Calculated properties

Task: estimate the HSEsol result for inverse Heusler Co2NiGa (remark: without LO-TO splitting).
Answer: highest phonon wavenumber at q = 0 (without LO–TO splitting) 256 cm⁻¹

Q: What does r2SCAN meta-GGA give for orthorhombic Cd2SSe (space group Pmc21) (remark: without LO-TO splitting)?
A: The highest phonon wavenumber at q = 0 (without LO–TO splitting) is 272 cm⁻¹.

Q: What does r2SCAN meta-GGA give for B2 RuAl (space group Pm-3m) (-3% uniaxial strain along [111]) (remark: without LO-TO splitting)?
A: The highest phonon wavenumber at q = 0 (without LO–TO splitting) is 370 cm⁻¹.

Q: What does PET-OMat-S+D3(BJ) (machine-learned potential) give for Li2InGaO4 (space group I-4) (at 12 GPa) (remark: without LO-TO splitting)?
A: The highest phonon wavenumber at q = 0 (without LO–TO splitting) is 671 cm⁻¹.